DFT results

At the GGA-PBE level, UPtGa2 [Cmcm] shows an average volume per atom of 19 Å^3/atom.